DFT results

ZrHf2CN2 (C2); PBE; ρ: 11.09 g cm⁻³; average nearest-neighbour interatomic distance: 2.277 Å; length of lattice vector a: 5.637 Å; unit-cell edge length b: 9.761 Å; c-axis lattice parameter: 5.640 Å; angle between the a and c axes of the conventional cell: 109.6 degrees
AlGa3Sb2Bi2 (C2); PBE; ρ: 5.872 g cm⁻³; average nearest-neighbour interatomic distance: 2.722 Å; length of lattice vector a: 14.15 Å; unit-cell edge length b: 6.334 Å; c-axis lattice parameter: 6.334 Å; angle between the a and c axes of the conventional cell: 116.6 degrees
Sn3MgSe4 (No. 221); PBE; ρ: 5.476 g cm⁻³; average nearest-neighbour interatomic distance: 2.977 Å; length of lattice vector a: 5.955 Å; average distance between Sn and its 6 nearest neighbours: 2.977 Å; average distance between Mg and its 6 nearest neighbours: 2.977 Å
GaAl3Sb4 (No. 215); PBEsol; ρ: 4.540 g cm⁻³; average nearest-neighbour interatomic distance: 2.661 Å; length of lattice vector a: 6.155 Å; average distance between Ga and its 4 nearest neighbours: 2.657 Å; average distance between Al and its 4 nearest neighbours: 2.668 Å
GaAl2In3N6 (No. 12); PBE; ρ: 6.988 g cm⁻³; average nearest-neighbour interatomic distance: 2.160 Å; length of lattice vector a: 5.419 Å; unit-cell edge length b: 9.381 Å; c-axis lattice parameter: 5.471 Å; angle between the a and c axes of the conventional cell: 109.3 degrees
SbBr3 (C2/m); PBE+D3(BJ); ρ: 4.426 g cm⁻³; average nearest-neighbour interatomic distance: 2.824 Å; length of lattice vector a: 6.983 Å; unit-cell edge length b: 12.10 Å; c-axis lattice parameter: 6.816 Å; angle between the a and c axes of the conventional cell: 109.7 degrees; vs observed: SbBr3 (phase not stated): density = 4.35 g/cm³ (298 K)
CsYCdTe3 (Cmcm); PBE; ρ: 5.071 g cm⁻³; average nearest-neighbour interatomic distance: 3.069 Å; length of lattice vector a: 4.550 Å; unit-cell edge length b: 17.36 Å; c-axis lattice parameter: 11.89 Å; average distance between Te and its 3 nearest neighbours: 3.012 Å
PdPt3Ge2Si2 (Cc); PBE; ρ: 11.54 g cm⁻³; average nearest-neighbour interatomic distance: 2.477 Å; length of lattice vector a: 7.252 Å; unit-cell edge length b: 11.63 Å; c-axis lattice parameter: 7.092 Å; angle between the a and c axes of the conventional cell: 120.7 degrees
SnSiO4 (No. 47); PBEsol; ρ: 5.750 g cm⁻³; average nearest-neighbour interatomic distance: 1.879 Å; length of lattice vector a: 2.955 Å; unit-cell edge length b: 6.364 Å; c-axis lattice parameter: 6.474 Å; average distance between Sn and its 6 nearest neighbours: 2.002 Å
MoTaW2 (No. 40); r²SCAN; ρ: 16.05 g cm⁻³; average nearest-neighbour interatomic distance: 2.626 Å; length of lattice vector a: 5.124 Å; unit-cell edge length b: 7.212 Å; c-axis lattice parameter: 7.219 Å; average distance between Mo and its 12 nearest neighbours: 2.941 Å
Cd2Zn8S8TeSe (Pm); PBEsol; ρ: 4.689 g cm⁻³; average nearest-neighbour interatomic distance: 2.357 Å; length of lattice vector a: 6.776 Å; unit-cell edge length b: 3.924 Å; c-axis lattice parameter: 16.29 Å; angle between the a and c axes of the conventional cell: 97.99 degrees
Ga2AlInO6 (No. 146); PBE; ρ: 6.024 g cm⁻³; average nearest-neighbour interatomic distance: 1.949 Å; length of lattice vector a: 5.118 Å; c-axis lattice parameter: 13.75 Å; average distance between Ga and its 6 nearest neighbours: 2.040 Å; average distance between Al and its 6 nearest neighbours: 1.952 Å
D03 WTa3; PBEsol; ρ: 17.66 g cm⁻³; average nearest-neighbour interatomic distance: 2.810 Å; length of lattice vector a: 6.490 Å; average distance between W and its 8 nearest neighbours: 2.810 Å; average distance between Ta and its 8 nearest neighbours: 2.810 Å
MoTiHfN3 (No. 6); r²SCAN; ρ: 9.580 g cm⁻³; average nearest-neighbour interatomic distance: 2.109 Å; length of lattice vector a: 5.429 Å; unit-cell edge length b: 3.059 Å; c-axis lattice parameter: 7.605 Å; angle between the a and c axes of the conventional cell: 90.97 degrees
Ta2NbWCo12 (I4/mmm); PBEsol; ρ: 12.22 g cm⁻³; average nearest-neighbour interatomic distance: 2.511 Å; length of lattice vector a: 7.152 Å; c-axis lattice parameter: 7.149 Å; average distance between Nb and its 12 nearest neighbours: 2.533 Å; average distance between W and its 12 nearest neighbours: 2.509 Å
ErCsS4 (No. 125); PBEsol (remark: not the ground state); ρ: 4.882 g cm⁻³; average nearest-neighbour interatomic distance: 2.453 Å; length of lattice vector a: 5.834 Å; c-axis lattice parameter: 8.562 Å; avg. NN distance (S): 2.097 Å